First-principles data

Crystal; Case; Theory; Remark; Result
a-SiO2 with a surface OH coverage of 4.1 per nm²; reaction benzotriazole → C6H4N3* + H* (by N-H scission, opening one of the surface's Si-O bonds), 1.45 nm² cell, gas at 10 Pa; transition-state theory on ωB97M-V//r²SCAN+rVV10; "r2SCAN+rVV10 missed its lab check on sticking probabilities; one patch of a glass that a learned potential made; the product can fall back, so it assumes a further step that takes 1 s; the slab has a lower form; with estimated vibrations"; "log10 of the site-normalised net rate (s⁻¹) at 150 °C, parallel reactions not considered -12.2; log10 of the site-normalised net rate (s⁻¹) at 250 °C, parallel reactions not considered -11.5; log10 of the site-normalised net rate (s⁻¹) at 350 °C, parallel reactions not considered -12.1; log10 of the site-normalised net rate (s⁻¹) at 450 °C, parallel reactions not considered -12.5"
bare Ru(0001); "reaction HfCp(NMe2)3 → Hf(C5H5)(NMe2)2* + NMe2* (HfCp(NMe2)3 = (cyclopentadienyl)tris(dimethylamido)hafnium) at a full inhibitor layer of methanethiol (bound by MeSH → CH3S* + ½ H2; 6.3 per nm²), less one molecule per cell,, 1.57 nm² cell, gas at 10 Pa"; transition-state theory on r²SCAN+rVV10; "not checked against measurements; the inhibitors move aside, over an unknown barrier; the product can fall back, so it assumes a further step that takes 1 s; with estimated vibrations"; "log10 of the site-normalised net rate (s⁻¹) at 150 °C, parallel reactions not considered -33.8; log10 of the site-normalised net rate (s⁻¹) at 250 °C, parallel reactions not considered -31.2; log10 of the site-normalised net rate (s⁻¹) at 350 °C, parallel reactions not considered -29.5"
bare tungsten(110); "reaction Zr(NMe2)4 → C8H23N4Zr* + H* (by C-H scission; Zr(NMe2)4 = tetrakis(dimethylamido)zirconium) at a full inhibitor layer of acetic acid (bound by AcOH → C2H3O2* + ½ H2; 7.4 per nm²), less one molecule per cell,, 1.48 nm² cell, gas at 10 Pa"; transition-state theory on optB88-vdW//r²SCAN+rVV10; "not checked against measurements; a product has no bond to the surface, and might desorb; an unconfirmed saddle; assumes that the H is carried off; with estimated vibrations"; "log10 of the site-normalised net rate (s⁻¹) at 150 °C, parallel reactions not considered -21.9; log10 of the site-normalised net rate (s⁻¹) at 250 °C, parallel reactions not considered -19.1; log10 of the site-normalised net rate (s⁻¹) at 350 °C, parallel reactions not considered -17.2"
amorphous Si3N4 with 4.3 NH2 and 4.3 NH per nm²; "reaction [C6H5O]* + MoO2Cl2 → Cl* + [C6H5O]MoO2Cl at a full inhibitor layer of phenol (bound by phenol → C6H5O* + H*; 1.7 per nm²), less one molecule per cell,, 1.16 nm² cell, gas at 10 Pa"; transition-state theory on r²SCAN+rVV10; "not checked against measurements; its edge-sharing tetrahedra may be unusually reactive; one patch of a glass that a learned potential made; the slab has a lower form; with estimated vibrations"; "log10 of the site-normalised net rate (s⁻¹) at 250 °C, parallel reactions not considered -8.7; log10 of the site-normalised net rate (s⁻¹) at 400 °C, parallel reactions not considered -7.1; log10 of the site-normalised net rate (s⁻¹) at 550 °C, parallel reactions not considered -6.0"
a-Al2O3 with a surface OH coverage of 7.2 per nm²; reaction AlMe3 → AlMe2* + Me* (AlMe3 = trimethylaluminium), 1.11 nm² cell, gas at 10 Pa; transition-state theory on optB88-vdW//r²SCAN+rVV10; "r2SCAN+rVV10 missed its lab check on sticking probabilities; includes a surface proton's move; one patch of a glass that a learned potential made; other bonds change too; the product can fall back, so it assumes a further step that takes 1 s; the slab has a lower form; with estimated vibrations"; "log10 of the site-normalised net rate (s⁻¹) at 150 °C, parallel reactions not considered 1.0; log10 of the site-normalised net rate (s⁻¹) at 250 °C, parallel reactions not considered 0.5; log10 of the site-normalised net rate (s⁻¹) at 350 °C, parallel reactions not considered -0.8; log10 of the site-normalised net rate (s⁻¹) at 450 °C, parallel reactions not considered -2.8"